First-principles data

bare Co(0001) versus methylated amorphous SiO2 (a model of SiOCH), with 2.8 Si-CH3 and 1.4 OH per nm², initial uptake of bis(ethylcyclopentadienyl)ruthenium after the inhibitor (dimethylamino)trimethylsilane (100 Pa; a full layer wherever it stays), precursor at 10 Pa
functional: transition-state theory on r2SCAN+rVV10 (no better than guessing on published processes)
remark: this method missed its lab check on sticking probabilities; first steps on ideal surfaces, not a film's selectivity; one patch of a glass that a learned potential made; the slab may have a lower form; this approach missed its lab check on selectivity; uptake on Co(0001) may be too high
log10 of the ratio of the uptake rate on Co(0001) to that on SiOCH at 150 °C: 20.4
log10 of the ratio of the uptake rate on Co(0001) to that on SiOCH at 250 °C: 15.4
log10 of the ratio of the uptake rate on Co(0001) to that on SiOCH at 350 °C: 12.3

low quartz (O$_2$Si), P–vacancy defect pair (PSi–VO), total spin moment of 0 μB in the +3 charge state and 1 μB in the +2 charge state, with a metastable structure in the +2 charge state
functional: r2SCAN meta-GGA
remark: it has rearranged away from the named sites; the pair isn't bound at some charges; an unsure charge correction; the carrier changes its orbital on the way; such barriers missed their lab check, and real ones can be far lower
height of the crossing point above the initial-state minimum in the configuration coordinate diagram, hole capture at q = +2: 0.02 eV
non-radiative hole-capture barrier by Marcus theory, starting from charge state +2: 0.00 eV

non-crystalline In–Ga–Zn oxide with [In]:[Ga]:[Zn] = 2:1:1, In atom (bonded to 5 O and 1 H; to 6 O without the defect; 2.11 Å from the defect) at an O vacancy holding one H (charge +1; as H on metal; the missing O was bonded to 2 In, 1 Ga and 1 Zn; nearest metals In at 2.1 Å, Zn at 2.2 Å, In at 2.2 Å, Ga at 2.5 Å and Zn at 3.0 Å)
functional: r2SCAN meta-GGA
remark: not checked against measurements; a learned potential made the glass; without the cell's charged background, about 0.2 eV higher per unit of positive charge; with the core hole its sign may differ
initial-state chemical shift of the In 1s binding energy from its mean in the defect-free film: 0.01 eV
initial-state In 1s core-level binding energy shift relative to the same atom in the defect-free structure: 0.38 eV

pristine RuAl (110) facet, surface Ru atom (bonded to 6 Al and 4 Ru, and to N of the adsorbate; 0.3 Å above the adsorbate-free surface's top heavy atom; one of 2 alike) beside intact adsorbed Ti(NMe2)4, surface coverage 1.00 nm⁻²
functional: RPBE ΔSCF on r2SCAN+rVV10 geometries
remark: its lab check passed, but had no case like this
ruthenium 3d5/2 core-electron binding energy shift (ΔCEBE) from the same level in the substrate: 0.31 eV

non-crystalline In–Ga–Zn oxide with [In]:[Ga]:[Zn] = 4:2:3, In atom (bonded to 6 O at 2.14 to 2.34 Å), sample 5, generated by quenching, no defect introduced
functional: r2SCAN meta-GGA
remark: such values missed their lab check, which had only other elements; a learned potential made the glass
C_Q(¹¹⁵In): -168 MHz
EFG asymmetry parameter η: 0.70

a-HfO$_2$ (6.7 OH/nm²), reaction O-H* + MoCl5 → O-MoCl4* + HCl at a full inhibitor layer of acetic acid (bound by AcOH + OH* → C2H3O2* + H2O; 6.7 per nm²), less one molecule per cell,, cell footprint 1.19 nm², gas pressure set to 10 Pa
functional: transition-state theory on HSE06-D3(BJ)//r2SCAN+rVV10
remark: not checked against measurements; a surface atom is drawn up, over an unknown barrier; from a constrained structure, not a true saddle; one patch of a glass that a learned potential made; other bonds change too; with estimated vibrations
log10 of the reverse rate constant in s⁻¹ at 400 °C: -12.6

MgO (Fm-3m), vacancy of Mg next to interstitial H, charge +1, spin 1, about Cs symmetry, nucleus: O with 6 Mg at 2.08 to 2.14 Å, 2.94 Å from the atom with the most spin, mean of 4 alike
functional: HSE06 hybrid DFT
remark: HSE06, which gave the structure, may spread the hole too far
¹⁷O Fermi contact term: -1.00 MHz
¹⁷O axial hyperfine parameter b with A∥ = a + 2b: -2.56 MHz
¹⁷O quadrupolar coupling constant C$_Q$: -0.72 MHz
EFG asymmetry parameter η: 0.57
net spin within the atom's Voronoi cell: 0.028 electrons
l = 0 projected spin population in the atom's PAW sphere: 0.001 electrons

Al$_2$(NiPr$_2$)$_2$H$_4$ crystal, C2/c molecular crystal with 2 formula units in the primitive unit cell
functional: rev-vdW-DF2
calculated density: 1.074 g/cc
lattice constant along the unique axis: 15.335 Å
lowest optical phonon frequency ω$_{opt}$(Γ): 13 1/cm

Al (Fm$\bar{3}$m, no. 225), (111) cleavage through a layer of interstitial H, 1 H per 2 primitive in-plane unit cells (planar density 7.26 × 10¹⁴ cm⁻²), electrically neutral cell, fracture plane between layers 2.30 Å apart, H inside the crystal before fracture
functional: r2SCAN meta-GGA
H Bader charge: -1.22 e
d$_{min}$(H-Al): 1.838 Å
elongation along the sheet normal: 0.19 Å

gas-phase reaction WCl3(OiPr)3 → WCl3(OiPr)2 + OiPr
functional: a collision-limit estimate on ωB97M(2)//PBE0-D3(BJ)
remark: not checked against measurements
log10 of an upper bound on the high-pressure rate constant in s⁻¹ at 200 °C: -14.2
log10 of an upper bound on the high-pressure rate constant in s⁻¹ at 300 °C: -8.1
log10 of an upper bound on the high-pressure rate constant in s⁻¹ at 400 °C: -3.8

AlNi (Pm$\bar{3}$m, no. 221), [010]-oriented step edge on the aluminum-terminated (100) face, unreconstructed, one layer high, from the vicinal (301) surface with terraces 8.6 Å wide, second lowest-energy edge termination in PBEsol at midway chemical potentials, whose least coordinated atom is Al with 6 neighbours, with 0.5 more Al atoms per period than the crystal and its terraces would have, mean over the Al atoms with 9 neighbours within 2.98 Å
functional: GGA-PBEsol
outward displacement from the bulk position normal to the vicinal surface: 0.06 Å
mean bond strain with respect to the bulk crystal: 2.0 %

a-InGaZnO$_4$ with 6.9 OH/nm², etch step *Zn + *OH + HBr(g) → *Zn-Br + H2O(g) (HBr turning OH into H2O, with its Br going to Zn), surface unit cell of 1.16 nm²
functional: ωB97M-V//r2SCAN+rVV10
remark: not checked against measurements; no saddle was found; one patch of a glass that a learned potential made; the surface is metastable, as it has a lower form
overall energy barrier, desorption included (largest energy rise from any state to any later state): 0.24 eV

gas-phase ligand exchange between SiH2I2 and AlCl3 to form SiHClI2 and AlHCl2
functional: transition-state theory with Eckart tunneling on PW6B95-D3(BJ)//ωB97X-D3(BJ)
remark: not checked against measurements
log₁₀[k$_∞$(100 °C)/(cm³ molec⁻¹ s⁻¹)]: -23.0
log₁₀[k$_∞$(200 °C)/(cm³ molec⁻¹ s⁻¹)]: -21.4
log₁₀[k$_∞$(300 °C)/(cm³ molec⁻¹ s⁻¹)]: -20.4
log₁₀[k$_∞$(400 °C)/(cm³ molec⁻¹ s⁻¹)]: -19.7

phosphosilicate glass (PSG) with P:Si = 1:8 (Si$_{32}$P$_4$O$_{74}$ model), one Cl2 molecule, static geometry at the minimum-energy site of one simulation cell, centre 2.67 Å from the closest atom of the guest-free glass, closest contact Cl···O = 2.84 Å
functional: r2SCAN+rVV10
remark: the glass is a bond-switching model
ω$_{harm}$ of the guest (highest mode, fixed host): 560 1/cm
ω$_{harm}$ of the guest (2nd highest mode, fixed host): 190 1/cm
rigid-host harmonic frequency ω of guest mode 3 (in descending order of frequency): 140 1/cm
harmonic wavenumber ν̃ of the 4th highest guest mode in a rigid glass matrix: 110 1/cm
harmonic wavenumber ν̃ of the 5th highest guest mode in a rigid glass matrix: 100 1/cm
harmonic wavenumber ν̃ of the 6th highest guest mode in a rigid glass matrix: 80 1/cm

W (Im$\bar{3}$m, no. 229), r2SCAN-optimized geometry
functional: HSE06 hybrid DFT
ρ₀λ product (constant mean free path approximation): 9.96 ×10⁻¹⁶ Ω m²

cleavage of the CHBr–H bond in gas-phase CH$_2$Br
functional: PBE0-D3(BJ)//ωB97X-D3(BJ)
remark: not checked against measurements; a ground state's spin is unsure
0 K bond dissociation energy: 4.51 eV

wurtzite Al0.67Sc0.33N with B on 16.7% of the cation sites, (0001) film at +2% biaxial strain, one quasi-random Al24Sc16B8N48 cell
functional: DFT-LDA
remark: not checked against measurements
stiffened longitudinal acoustic velocity along c: 8.02 km/s

interstitial W in amorphous Pd$_{80}$Si$_{20}$, largest-void insertion with ionic relaxation, mean of the per-site values
functional: RPBE on r2SCAN geometries
remark: not checked against measurements; a learned potential made the glass
solution energy referenced to bulk W: 1.40 eV
transition-state solution energy for the easiest hop, relative to bulk tungsten: 2.35 eV

β-Si$_3$N$_4$(0001) (NH$_2$: 6.0 nm⁻², NH: 6.0 nm⁻²), band of the C-H stretch of CH3 bonded to N (the higher in wavenumber of 2 such; 2 modes per cell) at the reacting site after the step N-H* + SiMe3(NMe2) → N-SiMe2(NMe2)* + CH4, 1.5 nm² supercell
functional: r2SCAN+rVV10
remark: not checked against measurements; the product may have lower forms
infrared intensity I$_⊥$ (per cell, field perpendicular to the surface plane): 4.0 km/mol

polar orthorhombic ZrO$_2$ (space group 29) with a cation-site Ce fraction of 6.25%, film constrained in plane to the (111) net of the polar phase, biaxially strained by +2%, own lowest-energy orientation, alloy modeled by one Zr$_{30}$Ce$_2$O$_{64}$ SQS
functional: DFT-LDA
remark: not checked against measurements
energy relative to the polar orthorhombic Pca2_1 film: 0.0 meV per formula unit

Ge(SiH$_3$)$_2$F-H + HF$_2$⁻ (aqueous Ge-H cleavage, SiGe cluster model), 3 extra explicit H2O, [etchant] = 1 M, direct route, no adduct
functional: ωB97M-V/SMD//B3LYP-D4
remark: this method missed its lab check; ωB97M-V's barriers for Ge and SiGe are far above those from measured etch rates
ΔG‡(25 °C, largest rise from reactants or any earlier minimum): 115.2 kJ mol⁻¹
log10 of the Eyring rate constant per bond (s⁻¹) at 25 °C and 1 M etchant: -7.4
decimal logarithm of the second-order Eyring rate coefficient per bond in dm³ mol⁻¹ s⁻¹ at 25 °C and infinite dilution: -7.4

Hf(CH3)2Cp2 adsorbed on Hf/N-terminated HfN(100)
functional: RPBE//rev-vdW-DF2
remark: the same calculation in rev-vdW-DF2 missed its lab check; the program warned about an electronic state
adsorption energy, with more negative values meaning stronger binding: 0.20 eV
formation energy relative to Hf(s), CH$_4$(g) and H$_2$(g): 12.87 eV

amorphous Ga-Zn-O with Ga:Zn = 2:1, O atom (neighbours Ga at 1.90 Å (which has 4 O), Ga at 1.92 Å (4 O), Zn at 2.02 Å (4 O), Zn at 2.23 Å (5 O); 2.69 Å from the defect) at an O vacancy holding one H (charge +1; as H on metal; the missing O was bonded to 2 Ga and 1 Zn; nearest metals Ga at 1.8 Å, Zn at 2.2 Å, Ga at 2.8 Å, Ga at 3.1 Å and Ga at 3.3 Å)
functional: r2SCAN ΔSCF
remark: not checked against measurements; a learned potential made the glass; without the cell's charged background, about 0.2 eV higher per unit of positive charge
O 1s chemical shift in binding energy, referenced to the average of all O sites in the defect-free film: 0.75 eV

perovskite BaSnO3, (111) film at +2% biaxial strain, space group R-3c, pseudocubic axes a ≤ b ≤ c
functional: DFT-LDA
remark: not checked against measurements; functionals give different space groups
cell length a: 4.122 Å
b: 4.122 Å
unit-cell dimension c: 4.122 Å
V$_f$.u.: 69.97 Å^3
mean interoctahedral B–X–B bond angle: 172.2 degrees
largest departure of a unit-cell angle from 90°: 1.3 degrees

boron-doped tetragonal HfO$_2$ (space group P42/nmc) with B on 6.25% of its cation sites and compensating vacancies on 1.56% of its O sites, zero pressure, one Hf$_{30}$B$_2$O$_{63}$ SQS
functional: DFT-LDA
remark: the same calculation in r2SCAN+rVV10 missed its lab check; the tetragonal cell is distorted, and is tetragonal only on average
⟨ε^S⟩, static relative permittivity: 28.6
lowest principal low-frequency permittivity at constant strain, electronic plus ionic: 20.6
second-largest principal static permittivity at constant strain: 28.4
highest principal component of the static clamped-strain permittivity: 36.8

CaSi (Cmcm, no. 63), Ca-rich by 0.2 at.%
functional: RPBE + transition-state theory with r2SCAN vibrations
remark: the same calculation in r2SCAN missed its lab check on diffusion in compounds; a lower path may exist
E$_a$ of the formula-unit net-transport diffusivity (not tracer) at 300 °C, ∥ a: 3.49 eV
log10[D$_f$.u. (cm² s⁻¹)] for net mass transport, not tracer diffusion, at 100 °C, ∥ a: -45.2
log10[D$_f$.u. (cm² s⁻¹)] for net mass transport, not tracer diffusion, at 300 °C, ∥ a: -29.6
log10[D$_f$.u. (cm² s⁻¹)] for net mass transport, not tracer diffusion, at 400 °C, ∥ a: -25.0

Si self-diffusion along the Σ9 (221)[1-10] symmetric tilt grain boundary in diamond-cubic Si, with charge 0
functional: DD-PBE0
remark: not checked against measurements; not relaxed in its magnetic state; a lower path may exist
Si vacancy migration energy along [1$\bar{1}$0]: 0.52 eV
Si vacancy migration energy along [11$\bar{4}$]: 0.90 eV

SiCl$_4$* dissociation to SiCl$_3$* + Cl* at the (0001) surface of cobalt
functional: harmonic transition-state theory on RPBE//rev-vdW-DF2
remark: DFT didn't follow the whole path; the reactant is unbound in this method, so this means little
log10 of the rate constant of the forward reaction in s⁻¹ at 200 °C: 1.5
log10 of the rate constant of the forward reaction in s⁻¹ at 300 °C: 3.4
log10 of the rate constant of the forward reaction in s⁻¹ at 400 °C: 4.8

neutral He atom interacting with a neutral Mo atom in vacuum, b = 0 trajectory on the lowest electronic state found, as a function of relative translational energy
functional: scalar-relativistic MP2
remark: not checked against measurements
r$_{min}$(E = 1000 eV): 0.2625 Å
r$_{min}$(E = 3000 eV): 0.1476 Å

Si-O hydrolysis aided by H2NCH2CH2NH2 (aqueous, SiO$_2$ modeled as the cluster Si(OH)$_2$F-OSi(OH)$_3$), associative pathway, 3 additional explicit waters, etchant concentration 1 mol/L
functional: ωB97M-V/C-PCM//B3LYP-D4
remark: this method missed its lab check
reactant-complex free energy at 25 °C, referenced to the free reactants: -8.5 kJ mol⁻¹
Gibbs energy of activation for TS1 measured from the separated reactants (Si-O formation and H transfer, 25 °C): 21.7 kJ mol⁻¹
G$_{rel}$ of the intermediate (adduct, 25 °C, separated reactants as reference): -5.6 kJ mol⁻¹
relative Gibbs energy of TS2 (Si-O cleavage and H transfer, 25 °C, separated reactants = 0): 22.6 kJ mol⁻¹
G$_{rel}$ of the product complex (25 °C, reference: infinitely separated reactants): 3.2 kJ mol⁻¹

[In(C$_6$H$_6$O$_7$)(H$_2$O)$_4$]⁺ dissolved in water, pentagonal bipyramidal, singlet, ligand bound by 1 alcohol OH and 2 carboxyl O, protonated at carboxyl O and coordinated alcohol O; ligand, in any protonation state: citrate
functional: ωB97M-V/SMD//B3LYP-D4 with no outer waters
min. Wiberg BO for In–O(carboxyl): 0.35
largest Wiberg index of the In–O bonds to carboxyl donor atoms: 0.41
Wiberg bond order from In to the ligand's alcohol OH: 0.21
smallest Wiberg bond order among the In–OH2 bonds: 0.26
max. WBI(In–OH2): 0.31

non-crystalline In–Ga–Zn oxide with [In]:[Ga]:[Zn] = 1:3:2, O atom (bonded to 1 In and 2 Ga; to 2 In and 2 Ga without the defect; 3.23 Å from the defect) at an O vacancy (charge 0; the missing O was bonded to 2 In, 1 Ga and 1 Zn; nearest metals In at 1.8 Å, In at 1.9 Å, Ga at 2.2 Å, Zn at 2.5 Å and Ga at 3.6 Å)
functional: r2SCAN meta-GGA
remark: such values missed their lab check; a learned potential made the glass
nuclear quadrupole coupling constant C_Q of ¹⁷O: 5.30 MHz
EFG asymmetry parameter η: 0.35